r²SCAN gives Cs2Cu2HfSe4 (C2) a heat of formation of -1.04 eV/atom.